1. Mg3Al2Si3O12 [Ia-3d]: r2SCAN meta-GGA ρ_calc 3.58 g/cm3, formation energy with respect to competing phases 19 meV/atom, cohesive energy per atom 6.12 eV atom⁻¹ [observed: density 3.582 g/cm³ (pyrope, single crystal, at 1 atm)]
2. MgTi₂N₃ [#164]: r2SCAN meta-GGA ρ_calc 4.65 g/cm3, formation energy with respect to competing phases -1 meV/atom, cohesive energy per atom 5.94 eV atom⁻¹, electronic density of states at the Fermi level N(EF) 0.25 per eV per atom
3. Sr₇Sn₂₃Sb₂O₃₂(010) [#1]: r2SCAN meta-GGA (remark: may be polar) E_surf 0.36 J/m^2
4. MoTe₂OF₅ [#2]: HSE06 hybrid DFT computed electronic band gap 1.67 eV
5. Pt₅Au₃Al [#12]: r2SCAN meta-GGA G 34 GPa, elastic modulus (E) 97 GPa
6. Ca₅Ga₆O₁₄ [#9]: r2SCAN meta-GGA magnetization M 0.00 μ_B/atom
7. Mg₆NiFeO₈ [#139]: r2SCAN+U average volume per atom 9.4 Å3/atom
8. barium monoaluminate [#182]: r2SCAN meta-GGA computed smallest direct band-gap energy Eg,dir 4.69 eV [observed: BaAl2O4 (P63): band gap 5.8 eV (approximate)]
9. La₄Cu₂Ga₂Si₂BrF [#160]: r2SCAN+rVV10 ⟨γ⟩_Wulff 0.68 J/m^2, surface area fraction of the dominant form on the equilibrium crystal shape 60 %, equilibrium crystal shape (ECS) flatness 3.13, equilibrium morphology sphericity 0.74
10. Ca₃CdS₄(310) [#221]: r2SCAN+rVV10 E_surf 0.79 J/m^2
11. RhPd₂As₆ [#14]: r2SCAN meta-GGA G 73 GPa, elastic modulus (E) 184 GPa
12. NaLaMgTeO₆(101̄) [#4]: r2SCAN meta-GGA E_surf 1.20 J/m^2
13. Sc₂Se₂S [#70]: r2SCAN+rVV10 K0 58 GPa
14. MgVP₄O₁₂ [#15]: r2SCAN+U enthalpy of formation -2.57 eV atom⁻¹
15. CoTi₂S₄ [#164]: r2SCAN meta-GGA enthalpy of formation -1.28 eV atom⁻¹
16. LiAlGe [F-43m]: r2SCAN meta-GGA enthalpy of formation -0.36 eV atom⁻¹